First-principles data

ordered In0.625Sc0.375N (Cmm2, No. 35) by GGA-PBEsol => density 5.679 g/cm³, mean distance to the nearest neighbour 2.121 Å, lattice constant a 6.995 Å, lattice constant b 7.000 Å, lattice constant c 9.804 Å, mean distance from the Sc site to its 4 nearest neighbours 2.095 Å
CoPtNi6 (Fm-3m, No. 225) by LDA => net magnetic moment 0.73 μB per atom
NbMn2Al (Fm-3m) by GGA-PBE => lattice constant a 5.998 Å, density 7.073 g/cm³, mean distance to the nearest neighbour 2.597 Å, shortest distance from Nb to its first shell of neighbours 2.597 Å, longest distance from Nb to its first shell of neighbours 2.597 Å
pyrite-type ruthenium oxide by SevenNet-0 (machine-learned potential) => shear modulus (Hill average) 82.45 GPa, Young's modulus (Hill average) 224.7 GPa, elastic constant C11 372.0 GPa, elastic constant C12 222.1 GPa, elastic constant C44 87.85 GPa, Poisson's ratio (Hill average) 0.362 [observed: C44 144 GPa (cubic Pa-3, Brillouin scattering)]
Ta3VO8 (P2/m, No. 10), under biaxial strain of -2% in the (001) plane by GGA-PBE => volume 11.5 Å³ per atom
TaWTi6C8 (P2/m, No. 10), uniaxial [010] strain of -0.75% by GGA-PBEsol => density of states within about 0.4 eV of the Fermi level 0.263 states/eV per atom, energy relative to the unstrained cell 0.899 meV/atom, uniaxial stress, positive in tension -3.822 GPa
MoReS2Se2 (Pm, No. 6), under biaxial strain of +2.4% in the (001) plane by PBE+D3(BJ) => volume 19.1 Å³ per atom
CdCl2-type nickel dichloride by PBE+D3(BJ) => lattice constant a 3.449 Å, lattice constant c 17.08 Å, density 3.670 g/cm³, mean distance to the nearest neighbour 2.383 Å, shortest distance from Ni to its first shell of neighbours 2.383 Å, longest distance from Ni to its first shell of neighbours 2.383 Å [observed: a = 3.478, c = 17.41 Å, density 3.544 g/cm³]
ordered In0.625Ga0.375Se0.75S0.25 (P3m1, No. 156) by PBE+D3(BJ) => hole mass (harmonic mean over directions) 0.202 m_e
KLiO (P63/mmc, No. 194) by GGA-PBE => formation energy -1.36 eV per atom
LaBiAl2O6 (I-42m, No. 121), under biaxial strain of +2.4% in the (001) plane by SCAN => computed smallest direct gap 2.742 eV
Cu2CoSnSe4 (C2), +2% biaxial strain in the (001) plane by GGA-PBE => net magnetic moment 0.00 μB per atom
RuTaO4 (Cmmm, No. 65) by GGA-PBEsol (remark: doubtful) => largest spin moment on one atom 0.201 μB
TiSnTe4 (P2/m, No. 10), +2% strain along [010], no Poisson relaxation by LDA (VWN) => density of states within about 0.2 eV of the Fermi level 0.584 states/eV per atom
ordered PbS0.2Se0.2Te0.6 (I4mm, No. 107) by PET-MAD-S 1.6 (machine-learned potential) (remark: without LO-TO splitting) => highest zone-center phonon frequency 186 cm⁻¹
Rb2AgInF6 (Fm-3m, No. 225) by HSE => computed smallest direct gap 3.640 eV
V2Ir3Cu3 (P-4m2, No. 115), at a pressure of 15 GPa by GGA-PBEsol => lattice constant a 3.609 Å, lattice constant c 7.446 Å, density 14.88 g/cm³, mean distance to the nearest neighbour 2.540 Å
ordered Cd0.5Zn0.5WO4 (P2, No. 3) by GGA-PBE => bulk modulus 114 GPa
Cu2FeGeS4 (I-42m), -0.8% uniaxial strain along [001] by GGA-PBE (remark: not the ground state) => net magnetic moment 0.49 μB per atom
Hf3TiC4 (P4/mmm) by GGA-PBEsol (remark: without LO-TO splitting) => highest zone-center phonon frequency 715 cm⁻¹
HfZr3O8 (I4/mmm) by GGA-PBEsol (remark: doubtful: it includes the strain energy of another functional's geometry) => formation energy -3.55 eV per atom
ordered Sn0.5Ge2.5Pb2 (Imm2, No. 44) by GGA-PBEsol => formation energy 0.22 eV per atom
SrAuMnAs2 (I-4m2, No. 119) by r²SCAN => computed band gap 0.00 eV
ordered In0.8Ga0.2P (Imm2, No. 44) by r²SCAN => mean electron effective mass 0.09 electron masses
Cd5S4Se (Imm2), +2.4% uniaxial strain along [001] by GGA-PBEsol => longest distance from Se to its first shell of neighbours 2.630 Å, mean transverse strain -1.009 %
ordered W0.5Mo0.5Se2 (P-6m2, No. 187) by PBE+rVV10L => hole mass (harmonic mean over directions) 1.000 m_e
TaWO4 (Cmmm) by GGA-PBE => density of states within about 0.2 eV of the Fermi level 0.454 states/eV per atom
CuZnSTe (R3m, No. 160) by MACE-MPA-0 (machine-learned potential) => bulk modulus 52 GPa
Ga2NI (P3m1, No. 156) by rVV10 => lattice constant a 3.328 Å, lattice constant c 37.53 Å, density 5.174 g/cm³, mean distance to the nearest neighbour 2.528 Å
Li2InSb (P4/mmm, No. 123), under biaxial strain of +2.4% in the (001) plane by SCAN (remark: doubtful: the k-mesh, or the interpolation on it, may be too coarse) => volume 20.3 Å³ per atom
TiNbAl4 (F222) by GGA-PBE => net magnetic moment 0.08 μB per atom
MgGe2O4 (Imma, No. 74), in the MgSn2O4 lattice by LDA => mean distance to the nearest neighbour 1.975 Å, mean distance from the Ge site to its first shell of neighbours 2.098 Å